The band of the bend of SH bonded to Ge and Hf (the lower in wavenumber of 2 such; one mode per cell) at the reacting site after the step S-H* + HfCl4 → S-HfCl3* + HCl on Ge(100)-(2×1) with coadsorbed SH and H (one pair per dimer, all SH along one edge of the dimer row) (1.3 nm² surface cell) was studied in rev-vdW-DF2 (remark: the product may have lower forms), where its harmonic vibrational wavenumber ν̃ equals 552 cm-1.
The recoil ejection of NH3 from the surface of reconstructed a-Si₃N₄ surface with NH₂ and NH groups, further modified with 5.2 HF per nm² (non-covalently held NH₃, kicked as one body along the outward surface normal, N depth 2.21 Å from the topmost atom, 1.16 nm² cell, 0 K) was studied in PBEsol on r²SCAN geometries (remark: not checked against measurements; a learned potential made the glass), where its frozen-fragment dissociation energy for loss of neutral NH₃ equals 0.49 eV.